Simulation summary

tetragonal ordered Sr1.5Ca0.5SO (space group No. 123)
functional: MACE-MPA-0 (machine-learned potential)
Debye temperature derived from elastic moduli: 388.5 K

Sc3NiCu2 (space group Cmmm)
functional: r²SCAN+rVV10
enthalpy of formation: -0.35 eV/atom

trigonal ordered Sc0.5Al0.5N (space group No. 156), -0.75% uniaxial strain along [11-20]
functional: HSE06 hybrid DFT
calculated minimum direct band gap: 4.402 eV

tetragonal La2ScInN (space group No. 123)
functional: TM
average volume per atom: 23.8 Å³ per atom

Nb3Mn2Pd (space group P4/mmm)
functional: DFT (PBEsol)
electronic DOS in a window of about ±0.4 eV centered on the Fermi energy: 0.705 states/eV per atom

monoclinic Y2H2SeS3 (space group No. 6), +1.5% uniaxial strain along [010]
functional: r²SCAN+D3(BJ)
lowest zone-center optical phonon frequency (negative if imaginary): 62.93 cm^-1

InSe (space group C2/m), -3% uniaxial strain along [001]
functional: vdW-DF2
strain energy: 0.836 meV atom⁻¹
σ_uniaxial (tensile > 0): -0.239 GPa

Mg2PtSi2 (space group P4/mbm)
functional: HSE06 hybrid DFT
average volume per atom: 16.8 Å³ per atom

CaZn3O4 (space group P-43m)
functional: WC
calculated band gap: 1.47 eV

monoclinic Rb2Li2PtO4 (space group No. 12)
functional: HISS
calculated band gap: 3.76 eV

tetragonal ordered NbW0.5Mo0.5 (space group No. 123)
functional: MACE-MPA-0 (machine-learned potential)
highest Gamma-point phonon wavenumber of the calculated cell: 256.0 cm^-1

triclinic ordered AgMgInTe0.5Se2.5 (space group No. 1)
functional: r2SCAN meta-GGA
remark: doubtful
m_h* (harmonic average over directions): 0.849 mₑ